Simulation summary

According to HSE06, a N-on-O substitution in bixbyite indium oxide [Ia-3] (charge +2, spin 1/2, about C1 symmetry, nucleus: In with 5 O at 2.14 to 2.19 Å and 1 N at 2.29 Å, 2.29 Å from the atom with the most spin) (remark: the isotropic part lacks core polarization) has a principal ¹¹⁵In hyperfine value (smallest in size) of -99.6 MHz, a principal ¹¹⁵In hyperfine value (middle in size) of -106 MHz and a principal ¹¹⁵In hyperfine value (largest in size) of -108 MHz.
At the r2SCAN on r2SCAN+rVV10 geometries level, the reaction Si-O + H2 → Si-H + H-O of one molecule with one Si-O bond in Hf2Si2O5N2 glass (at one 1.59 Å bond picked as typical, with the attacked Si bonded to 2 O and 2 N, and the leaving O to 1 Si and 1 Hf at an angle of 171° to the bond) (remark: not checked against measurements; a learned potential made the glass; the search is unsure in glasses with a metal) shows an energy of the molecule beside the bond before it reacts (relative to the free gas and the empty glass) of -0.17 eV.
At the HSE06//r2SCAN+rVV10 level, an isolated Au atom on Cl–Si(111) with one Cl bonded to every outermost Si atom (remark: the same calculation in r2SCAN+rVV10 missed its lab check on barriers; the adatom is metastable, as it's lower once it enters or rearranges the surface; may depend on the cell and k-mesh) shows a hopping diffusion barrier in the easiest direction of 0.127 eV.
According to r2SCAN ΔSCF on r2SCAN+rVV10 geometries, an N atom (in C8H25HfN4; bonded to 2 C and Hf; one of 3 alike) of reacted Hf(NMe2)4 (split into C6H18HfN3 (on O) and C2H7N (with H from the slab, with no bond to the surface)) on GaN(10-10) with coadsorbed OH and H, one on each first-layer Ga and N atom, respectively (coverage 1.01 per nm²) (remark: its lab check passed, but had no case like this; other products may be lower) has a core-level N 1s binding energy (from the vacuum level of the adsorbate-free surface, calibrated to one measured line) of 401.57 eV, a core-level N 1s binding-energy shift (relative to the substrate's own line) of -0.60 eV, an initial-state part of the N 1s shift (relative to the substrate's own line) of -1.68 eV and a final-state (screening) part of the N 1s shift (relative to the substrate's own line) of 1.08 eV.